First-principles data

Q: What does r2SCAN ΔSCF on r2SCAN+rVV10 geometries give for a surface Cu atom (bonded to O; 0.9 Å below the adsorbate-free surface's top heavy atom; one of 4 alike) beside reacted GaMe3 (split into C2H6Ga (on O) and CH3O (with O from the slab, with no bond to the surface)) on clean (111)-oriented Cu2O surface (coverage = 0.81/nm2) (remark: its lab check passed, but had no case like this; another termination may be more stable; the surface is metastable, as it has a lower form; includes a rearrangement of the slab; other products may be lower; less sure for a transition metal in a compound)?
A: The copper 2p3/2 core-electron binding energy shift (ΔCEBE) from the same level in the substrate is 0.02 eV, the Cu 2p3/2 XPS shift due to initial-state effects, measured from the substrate's own peak is -0.02 eV and the final-state contribution to the Cu 2p3/2 core-level shift relative to the substrate peak is 0.04 eV.